Simulation summary

- VMo7 (space group #123): TASK density of states within about 0.2 eV of the Fermi energy 0.497 states/eV per atom
- HfAu2 (space group #139): WC density of states within about 0.2 eV of the Fermi energy 0.497 states/eV per atom, average v_F 2.991 10⁵ m/s
- Pb2TaO4 (space group #139), on the lattice of Ba2TaO4: TM density of states within about 0.2 eV of the Fermi energy 0.413 states/eV per atom
- Li7Al (space group P-1): HISS density of states within about 0.2 eV of the Fermi energy 0.282 states/eV per atom, modulus of rigidity (Hill average) 9.73 GPa, polycrystalline Young's modulus (Hill) 24.93 GPa, VRH Poisson's ratio 0.282, longitudinal sound velocity v_l (polycrystalline) 6.173 km s⁻¹, polycrystalline shear wave velocity 3.403 km s⁻¹
- Au5Zn3 (space group #123), at 20 GPa: LDA density of states within about 0.2 eV of the Fermi energy 0.226 states/eV per atom
- Pd3Zn (space group Cmmm): LDA density of states within about 0.2 eV of the Fermi energy 0.841 states/eV per atom, average v_F 3.871 10⁵ m/s
- Pt2In (space group P63/mmc), on the lattice of Ni2In: PBEsol+SOC density of states within about 0.2 eV of the Fermi energy 0.278 states/eV per atom
- In2Ga2N3As (space group #156): GGA-PBEsol density of states within about 0.2 eV of the Fermi energy 0.097 states/eV per atom
- TaNb6 (space group #139), +2.4% biaxial strain in the (001) plane: HSE06 (remark: doubtful: the k-mesh, or the interpolation on it, may be too coarse) density of states within about 0.2 eV of the Fermi energy 1.214 states/eV per atom
- TaSbRh6 (space group #123), -2.4% uniaxial strain along [110]: HSE06 density of states within about 0.2 eV of the Fermi energy 0.405 states/eV per atom, strain energy 11.08 meV per atom, tension-positive uniaxial stress -10.59 GPa
- HfMnIr2 (space group #225): OFR2 density of states within about 0.2 eV of the Fermi energy 0.299 states/eV per atom, average v_F 4.032 10⁵ m/s, degree of spin polarisation around E_F 2.88 %, largest on-site spin moment 3.926 μB
- Zn3CuSe4 (space group P-43m): r²SCAN (remark: doubtful: the average over energy may be far from the value at the Fermi level itself, and can even change the other way) density of states within about 0.2 eV of the Fermi energy 0.608 states/eV per atom
- FeCo2Ni (space group I-4m2): r²SCAN density of states within about 0.2 eV of the Fermi energy 0.696 states/eV per atom, average v_F 4.047 10⁵ m/s, degree of spin polarisation around E_F -62.67 %, modulus of rigidity (Hill average) 81.11 GPa, polycrystalline Young's modulus (Hill) 215.2 GPa, C11 253.3 GPa
- UCo5Si3 (space group P4/mmm), +1.5% biaxial strain in the (001) plane: HSE06 density of states within about 0.2 eV of the Fermi energy 0.317 states/eV per atom, degree of spin polarisation around E_F 2.18 %, largest on-site spin moment 2.042 μB
- FeNiPt6 (space group I4/mmm): rMS-RPBEl density of states within about 0.2 eV of the Fermi energy 0.791 states/eV per atom, degree of spin polarisation around E_F -9.58 %, largest on-site spin moment 3.339 μB
- HfTi3C2N2 (space group Pmmm), -1% biaxial strain in the (001) plane: r²SCAN density of states within about 0.2 eV of the Fermi energy 0.261 states/eV per atom, strain energy 4.159 meV per atom, mean biaxial stress (tension positive) -6.340 GPa
- AlB2 (space group P6/mmm), +2% uniaxial strain along [11-20]: GGA-PBEsol density of states within about 0.2 eV of the Fermi energy 0.124 states/eV per atom, strain energy 5.744 meV per atom, tension-positive uniaxial stress 10.69 GPa
- Zr3Ir2PdGaAl2 (space group #38): MS-PBEl density of states within about 0.2 eV of the Fermi energy 0.435 states/eV per atom
- anti-CdI2-type Ti2O, +1% uniaxial strain along [0001], other dimensions held: GGA-PBEsol density of states within about 0.2 eV of the Fermi energy 0.372 states/eV per atom, average v_F 3.681 10⁵ m/s, strain energy 1.246 meV per atom, tension-positive uniaxial stress 3.562 GPa
- MgCo2BiO6 (space group R3), -3% biaxial strain in the (0001) plane: GGA-PBEsol density of states within about 0.2 eV of the Fermi energy 0.390 states/eV per atom, strain energy 20.08 meV per atom, mean biaxial stress (tension positive) -10.66 GPa
- WMnAs (space group #129): GGA-PBEsol (remark: not the ground state) density of states within about 0.2 eV of the Fermi energy 0.772 states/eV per atom, degree of spin polarisation around E_F -18.39 %, C11 129.7 GPa, C12 138.4 GPa, C13 107.3 GPa, C33 289.5 GPa
- NbRh2Zn (space group #139), +5.4% shear strain between [001] and [110]: r²SCAN density of states within about 0.2 eV of the Fermi energy 0.359 states/eV per atom, average v_F 5.747 10⁵ m/s, strain energy 14.42 meV per atom, shear stress component 5.831 GPa
- NbV4Rh (space group #216), +3% uniaxial strain along [001], other dimensions held: HSE06 density of states within about 0.2 eV of the Fermi energy 0.824 states/eV per atom, strain energy 11.10 meV per atom, tension-positive uniaxial stress 8.023 GPa
- ScPtSi (space group #109), on the lattice of GdPtSi: GGA-PBEsol density of states within about 0.2 eV of the Fermi energy 0.692 states/eV per atom
- B2 AgSc (space group Pm-3m): LDA density of states within about 0.2 eV of the Fermi energy 0.874 states/eV per atom, average v_F 4.304 10⁵ m/s
- La2LiAuIn4 (space group #38): LDA density of states within about 0.2 eV of the Fermi energy 0.532 states/eV per atom
- Sc6RuS2 (space group #189): WC density of states within about 0.2 eV of the Fermi energy 0.960 states/eV per atom
- LaPdInGa2 (space group #44), +3% biaxial strain in the (100) plane: r²SCAN density of states within about 0.2 eV of the Fermi energy 0.497 states/eV per atom, strain energy 16.53 meV per atom, mean biaxial stress (tension positive) 3.843 GPa
- ScTi2N3 (space group #164), on the lattice of ScHf2N3: r²SCAN density of states within about 0.2 eV of the Fermi energy 0.375 states/eV per atom
- Nb2Ti2BiSb (space group #107): HSE06 density of states within about 0.2 eV of the Fermi energy 0.574 states/eV per atom, modulus of rigidity (Hill average) 22.68 GPa, polycrystalline Young's modulus (Hill) 63.42 GPa, C11 107.5 GPa, C12 90.05 GPa, C13 90.04 GPa
- TiTe (space group P-6m2): HISS density of states within about 0.2 eV of the Fermi energy 0.173 states/eV per atom, average v_F 2.757 10⁵ m/s
- Mn6O (space group #162): LDA+U density of states within about 0.2 eV of the Fermi energy 0.925 states/eV per atom